rev-vdW-DF2 run on elementary step NH3* + O* → NH2* + OH* on Ni/Si-terminated NiSi(111) finished: breaking N-H bond distance at the TS = 1.28 Å, H···O distance in the TS geometry (bond making) = 1.25 Å, imaginary frequency of the transition state (magnitude, rigid slab) = 883 1/cm, Bader charge on the adsorbate in the transition state (net) = -1.47 e, E_ZPE(TS) − E_ZPE(IS) = -0.13 eV